r²SCAN gives the (101̄1) TiP surface (space group P6₃/mmc, No. 194) (terminated by a half layer of P over P and Ti) a WF of 4.66 eV.
r²SCAN gives the (001) Pr₃Ag₄Sn₄ surface (space group Immm, No. 71) (terminated by a half layer of Pr over 2 Ag) a WF of 3.27 eV.
r²SCAN gives the (001) tetragonal CrB surface (terminated by Cr over B) a WF of 4.10 eV. When CrB (Cmcm) is measured, the work function is 3.03 eV (298 K).
r²SCAN predicts that the (100) surface of MgTi3V5O16 (space group P1) (ending in half a plane of O over O and TiVO) has a WF of 5.12 eV.
r²SCAN predicts that the (111) FeCo surface (space group Fd3̄m, No. 227) (terminated by Fe over Co) has a WF of 4.05 eV.
r²SCAN gives the (001) D0a NbPt₃ surface (terminated by 2 Pt over NbPt) a WF of 5.25 eV.
r²SCAN gives the (010) LaSn₂ surface (space group Cmmm, No. 65) (terminated by Sn over La) a WF of 3.18 eV.
r²SCAN predicts that the (112̄1) Zr₃Ru₃Ge₂Si surface (space group P6̄2m, No. 189) (terminated by RuSi over Zr) has a WF of 4.43 eV.